{"compound": "clean ruthenium (0001) surface", "system": "reaction [C6H15O3Si]* + Ru(PhEt)(Et-chd) → [C6H15O3Si]Ru(PhEt)* + Et-chd (Ru(PhEt)(Et-chd) = (1-ethyl-1,4-cyclohexadiene)(ethylbenzene)ruthenium) at a full inhibitor layer of trimethoxy(propyl)silane (bound by Si(nPr)(OMe)3 → SiC6H15O3* + ½ H2; 1.9 per nm²), less one molecule per cell,, slab cell with a surface area of 1.57 nm²", "method": "optB88-vdW//r2SCAN+rVV10", "remark": "not checked against measurements", "E(separated products) − E(separated reactants) [eV]": 2.10}
{"compound": "hydrogenated amorphous SiCN with 39 atomic percent hydrogen (simulated as Si36N22C28H54)", "system": "reaction Si-CH3 + HF → Si-F + CH4 of one molecule with one Si-CH3 bond, attack on Si bonded to 2 N and 2 C, cleaving one 1.85 Å bond to C that carries 3 H and 1 Si, at 108°, 110° and 114° to that bond, site chosen for low product energy", "method": "r2SCAN+rVV10", "remark": "the glass is a bond-switching model; the highest of 2 saddles", "ZPE correction to the TS energy (relative to the gas-phase molecule and the empty glass) [eV]": 0.02}
{"compound": "amorphous SiO2 surface model (OH coverage = 4.1 nm⁻²)", "system": "band of the O-H stretch of weakly hydrogen-bonded OH bonded to Si (2 modes per cell) at the reacting site after the step O-H* + O-MoCl4* → (O)2MoCl3* + HCl (earlier: MoCl5 binds at O-H and loses Cl as HCl), A_cell = 1.5 nm²", "method": "r2SCAN+rVV10", "remark": "one small patch, and a learned potential made the glass; the product may have lower forms", "avg. bond length (stretching bonds) [Å]": 0.966, "longitudinal interatomic force constant (Cartesian IFC) of the bond [eV/Å²]": 47.1, "hydrogen-bonding distance r(H···Cl) [Å]": 2.41}
{"compound": "bare CoSi2(111), ending in a Si-Co-Si trilayer", "system": "surface Co atom (bonded to 7 Si, and to C of the adsorbate; 0.5 Å below the adsorbate-free surface's top heavy atom) beside reacted CF2 (split into CF (on Co and Si) and F (on Si)), coverage 0.91 per nm²", "method": "r2SCAN ΔSCF on r2SCAN+rVV10 geometries", "remark": "its lab check passed, but had no case like this; other products may be lower", "Co 2p3/2 chemical shift referenced to the substrate's own Co 2p3/2 line [eV]": -0.22, "Co 2p3/2 XPS shift due to initial-state effects, measured from the substrate's own peak [eV]": -0.01, "ΔBE_final(Co 2p3/2) vs. substrate peak [eV]": -0.21}
{"compound": "InP (space group F-43m) doped with 6.1×10²⁰ cm⁻³ Te occupying 3.12% of the P sublattice", "system": "periodic doping, neutral charge state, lattice vectors held at pristine r2SCAN+rVV10 values, SOC off", "method": "r2SCAN", "remark": "the same calculation in HSE06 missed its lab check; the sampled k-points may miss some valleys", "optical bandgap increase of the undoped host with as many excess electrons in a homogeneous neutralizing background [eV]": 0.985, "conductivity effective mass of the undoped host with an equal electron concentration in jellium [m_e]": 0.270, "unscreened plasma energy E_p of the undoped host with an equal conduction-electron density on a uniform positive background [eV]": 1.77}
{"compound": "acid dissociation [Ti(OH)2(H2O)4]⁺ ⇌ [Ti(OH)3(H2O)3] + H⁺ in water", "method": "r2SCAN-D4/SMD//B3LYP-D4 with no outer waters and a literature proton hydration energy", "remark": "the same calculation in ωB97M-V/SMD missed its lab check; the method's mean absolute error on like measurements is 4.0 log units", "ionisation constant pKa at 25 °C": 8.7}
{"compound": "(111) surface of iridium with 25% of its fcc hollows occupied by oxygen in a 2×2 superstructure", "system": "C atom (bonded to 3 H and Al; one of 2 alike) of intact adsorbed AlMe2(OiPr), adsorbate coverage of 0.98 per nm²", "method": "RPBE ΔSCF on r2SCAN+rVV10 geometries", "remark": "its lab check passed, but had no case like this; at best metastable, as a reacted form is lower", "C 1s core-electron binding energy (CEBE) from E_F on a scale anchored to one measured line [eV]": 282.52}
{"compound": "Ge-doped polar orthorhombic Hf0.5Zr0.5O2 (Pca2₁) with Ge on 6.25% of cation sites", "system": "(001) film, +2% epitaxial strain, one Hf15Zr15Ge2O64 SQS supercell", "method": "LDA", "remark": "not checked against measurements", "cell parameter a [Å]": 5.318, "unit-cell edge b [Å]": 5.076, "c-axis lattice constant [Å]": 4.941}